Q: What does r2SCAN+rVV10//rev-vdW-DF2 give for the reaction Ir(acac)(CO)2* + O* → Ir(CO)2* + CH3C(O)2CHC(CH3)O* on Ir(111) precovered with 7.4 O per nm² (1.61 nm² cell, acac: acetylacetonate) (remark: the same calculation in rev-vdW-DF2 missed its lab check on clean surfaces' barriers; the barrier may be far too high, as the path may not begin at the reactant's lowest pose; the barrier may be too low, as DFT didn't follow the whole path; DFT didn't follow the whole path)?
A: The activation barrier from the separately adsorbed reactants is 2.81 eV.